We ran DD-PBE0 on HSE06 geometries on the (Cl_O + N_O) complex in alpha-aluminium oxide (space group R-3c, #167) (charge +1, spin 1/2, about C1 symmetry, nucleus: O with 4 Al at 1.87 to 1.97 Å, 2.81 Å from the atom with the most spin) and found that its Fermi contact hyperfine coupling a_iso of ¹⁷O is -4.62 MHz, its anisotropic ¹⁷O hyperfine coupling constant b (A∥ = a + 2b) is -2.57 MHz, its ¹⁷O NQCC is 2.43 MHz and its local spin population from Voronoi analysis is 0.013 electrons.

We ran HSE06 on the (N_O + Ti_Mg) complex in rock salt magnesia (charge 0, spin 1/2, about C4v symmetry, nucleus: O with 5 Mg at 2.12 to 2.14 Å and 1 Ti at 2.20 Å, 2.2 Å from the atom with the most spin) and found that its Fermi contact hyperfine coupling a_iso of ¹⁷O is 0.10 MHz, its anisotropic ¹⁷O hyperfine coupling constant b (A∥ = a + 2b) is -0.47 MHz, its ¹⁷O NQCC is -0.18 MHz, its quadrupolar asymmetry parameter ηQ is 0.00, its local spin population from Voronoi analysis is -0.001 electrons and its Np↑ − Np↓ in the atom's PAW sphere is -0.004 electrons.

We ran PBEsol on HSE06 geometries on the (W_Hf + Zr_Hf) complex in monoclinic hafnium dioxide (charge +1, spin 1/2, about C1 symmetry, nucleus: O with 1 W at 1.95 Å and 2 Hf at 2.12 to 2.21 Å, 1.95 Å from the atom with the most spin) and found that its Fermi contact hyperfine coupling a_iso of ¹⁷O is 1.41 MHz, its anisotropic ¹⁷O hyperfine coupling constant b (A∥ = a + 2b) is -5.42 MHz, its ¹⁷O NQCC is -2.42 MHz and its local spin population from Voronoi analysis is 0.039 electrons.

When the (Sr_Hf + V_O) complex in ordered Hf0.5Zr0.5O2 (space group Pc, #7) (polar orthorhombic phase, Hf and Zr in alternate (001) planes, charge -1, spin 1/2, on the O site with 2 Hf and 1 Zr at a mean 2.11 Å, about C1 symmetry, nucleus: O with 2 Hf at 2.03 to 2.23 Å and 1 Zr at 2.15 Å, 4.03 Å from the atom with the most spin) is calculated with PBEsol on HSE06 geometries, the Fermi contact hyperfine coupling a_iso of ¹⁷O is -6.06 MHz, the anisotropic ¹⁷O hyperfine coupling constant b (A∥ = a + 2b) is -1.60 MHz, the ¹⁷O NQCC is 1.43 MHz and the local spin population from Voronoi analysis is 0.033 electrons.